Computed values

| Crystal | Space group | System | Functional | Remark | Result |
|---|---|---|---|---|---|
| Pt6AgSn | P4/mmm | Li incorporated on the Ag sublattice (Li_Ag), 1 of 4 replaced | r²SCAN | - | N(E) within ~0.4 eV of EF 0.782 states/eV per atom |
| WRh3 | P63/mmc | Mg incorporated on the W sublattice (Mg_W), 1 of 6 replaced | PBEsol | - | N(E) within ~0.4 eV of EF 0.693 states/eV per atom |
| ordered LaAs0.5Sb0.5 | P63/mmc | neutral La vacancy (V_La), cell size N_atoms = 32 | r2SCAN+D3(BJ)-ATM | - | N(E) within ~0.4 eV of EF 0.489 states/eV per atom |
| ordered InBiSSe0.5Te1.5 | Imm2 | - | r²SCAN | - | N(E) within ~0.4 eV of EF 0.422 states/eV per atom |
| RhPtNiAl3 | P4mm | neutral Al-on-Pt antisite, 24-atom cell | r2SCAN+SOC | - | N(E) within ~0.4 eV of EF 0.341 states/eV per atom |
| Au5In3 | Cmcm | - | PBEsol | - | N(E) within ~0.4 eV of EF 0.323 states/eV per atom |
| YRh2NiB | P2/m | O incorporated on the B sublattice (O_B), 1 of 6 replaced | HSE06 | - | N(E) within ~0.4 eV of EF 0.200 states/eV per atom |
| Y2AuIn8 | Cmmm | neutral Au-on-Y antisite, 33-atom cell | SG4 | - | N(E) within ~0.4 eV of EF 0.395 states/eV per atom |
| Pd3AgZn | C2/m | Li incorporated on the Ag sublattice (Li_Ag), 1 of 6 replaced | HSE06 | doubtful: the cells may differ in a second way, such as a distortion that only some of them made, so their differences needn't come from the stated change | N(E) within ~0.4 eV of EF 0.243 states/eV per atom |
| Sc6As5Se | C2/m | - | r²SCAN | - | N(E) within ~0.4 eV of EF 0.199 states/eV per atom |
| ZrS | P4/nmm | - | SOGGA | - | N(E) within ~0.4 eV of EF 0.580 states/eV per atom |
| Mg3Au12In | P4/mmm | - | r2SCAN+D3(BJ)-ATM | - | N(E) within ~0.4 eV of EF 0.305 states/eV per atom |
| Cu4Al | P213 | Pb incorporated on the Al sublattice (Pb_Al), x_Pb = 25% | r²SCAN | - | N(E) within ~0.4 eV of EF 0.223 states/eV per atom |
| ScZr2Al | P4/mmm | neutral N at an interstitial site (N_i), cell size N_atoms = 32 | vdW-DF3-opt2 | - | N(E) within ~0.4 eV of EF 0.934 states/eV per atom |
| 1T-titanium(IV) telluride | P-3m1 | - | rev-vdW-DF2 | - | N(E) within ~0.4 eV of EF 0.551 states/eV per atom |
| Hf3NbMo2N6 | R3 | - | r2SCAN+SOC | - | N(E) within ~0.4 eV of EF 0.271 states/eV per atom |
| Sn3CuO4 | - | F incorporated on the O sublattice (F_O) (next to 4 Sn) in a sheet, 1 of 16 replaced | HSE06 | - | N(E) within ~0.4 eV of EF 0.106 states/eV per atom |
| Zr4BTe4 | C2/m | - | r²SCAN | - | N(E) within ~0.4 eV of EF 0.339 states/eV per atom |
| Zr2Zn3 | P4/mbm | neutral Zn vacancy (V_Zn) (9-fold site), cell size N_atoms = 30 | r2SCAN+SOC | - | N(E) within ~0.4 eV of EF 0.526 states/eV per atom |
| Ti2Rh | I4/mmm | Nb incorporated on the Ti sublattice (Nb_Ti), x_Nb = 2.78% | r²SCAN | - | N(E) within ~0.4 eV of EF 0.549 states/eV per atom |
| Na2CoSe2 | Ibam | Au incorporated on the Co sublattice (Au_Co), 1 of 6 replaced | GAM | not the ground state | N(E) within ~0.4 eV of EF 0.522 states/eV per atom; spin polarization near EF -78.78 %; total spin moment ms of the cell 16 μ_B; maximum spin magnetic moment on a single atom 2.228 μ_B |
| ZrNbMoN3 | P-3m1 | Sn incorporated on the Mo sublattice (Sn_Mo), 1 of 8 replaced | PBEsol | - | N(E) within ~0.4 eV of EF 0.388 states/eV per atom |
| Sc3AsTe2 | C2/c | neutral Te-on-Sc antisite (Te_Sc) (site 2 of 2), cell size N_atoms = 36 | r²SCAN | - | N(E) within ~0.4 eV of EF 0.473 states/eV per atom |
| VMoC | P3m1 | Re incorporated on the Mo sublattice (Re_Mo), x_Re = 11.1% | optB86b-vdW | - | N(E) within ~0.4 eV of EF 0.515 states/eV per atom |
| Ca2AgGa6Sn | P-4m2 | neutral Sn-on-Ga antisite (Sn_Ga) (site 3 of 4), cell size N_atoms = 30 | r²SCAN | - | N(E) within ~0.4 eV of EF 0.231 states/eV per atom |
| Ti2Rh3Cu | P-3m1 | neutral Ti-on-Cu antisite (Ti_Cu), cell size N_atoms = 36 | r²SCAN | - | N(E) within ~0.4 eV of EF 0.663 states/eV per atom |
| FeB (iron monoboride) | Cmcm | Ag incorporated on the Fe sublattice (Ag_Fe), 1 of 12 replaced | OFR2 | - | N(E) within ~0.4 eV of EF 0.657 states/eV per atom; spin polarization near EF -42.82 %; total spin moment ms of the cell 11.65 μ_B; maximum spin magnetic moment on a single atom 1.180 μ_B |
| Nb3In | Pm-3n | - | optB88-vdW | - | N(E) within ~0.4 eV of EF 1.341 states/eV per atom |
| Zr2Ag3 | I4/mmm | Nb incorporated on the Zr sublattice (Nb_Zr), 1 of 10 replaced | HSE06 | - | N(E) within ~0.4 eV of EF 0.384 states/eV per atom |
| Co2Ni6SiGe3 | Pm | neutral Si-on-Co antisite (next to 3 Ge, 8 Ni and 2 Si), 24-atom cell | PBEsol | - | N(E) within ~0.4 eV of EF 0.496 states/eV per atom |
| Ni3Al8 | C2/m | - | vdW-DF-C09 | - | N(E) within ~0.4 eV of EF 0.485 states/eV per atom |
| Ca3AuIn3Ge2 | P31m | neutral Ge vacancy (V_Ge), cell size N_atoms = 27 | MS1 | - | N(E) within ~0.4 eV of EF 0.256 states/eV per atom |